HfTa2C3 (P-3m1), (10-10) surface, 11.1 Å film; PBE; surface energy: 3.68 J/m²
TiNb (I41/amd), (110) surface, t_film = 9.1 Å; PBE (remark: doubtful: it includes the strain energy of another functional's geometry); surface energy: 2.00 J/m²
Al5InP6 (Cm), (010) surface, 17.6 Å film; PBEsol; mean distance to the nearest neighbour: 2.368 Å; distance between the film's outermost nuclei: 16.40 Å; shortest distance between two atoms: 2.329 Å
Al6As2PSb3 (P31m); r2SCAN; bulk modulus: 65 GPa